DFT results

compound	space group	system	method	remark	surface energy [J/m²]
BiVTcO₆(010) surface	#1	-	r2SCAN meta-GGA	may be polar	0.74
Fe₁₁Co₂Rh₃(210) surface	#221	-	r2SCAN meta-GGA	-	2.64
CsScS₂(010) surface	#15	-	r2SCAN meta-GGA	-	0.11
HfO₂(102) surface	#137	-	r2SCAN meta-GGA	-	1.29
MgB₆H₅(001) surface	#74	-	r2SCAN meta-GGA	-	0.28
Nb₂VMn₃(112̄0) surface	#166	-	r2SCAN meta-GGA	-	2.47
Li5VP3	Imm2	(051) surface	r2SCAN meta-GGA	may be polar	0.66
Ba3SrLa4V8O24	P4/mmm	(211) surface	r2SCAN meta-GGA	-	1.33
NiFe₂O₄(100) surface	#51	-	r2SCAN+U	may be polar	1.77
Fe₇Ge(201) surface	#12	-	r2SCAN+rVV10	-	2.57
SrPdSi	P213	(110) surface	r2SCAN meta-GGA	-	1.09
MgZrN2	I41/amd	(105) surface	r2SCAN meta-GGA	-	1.62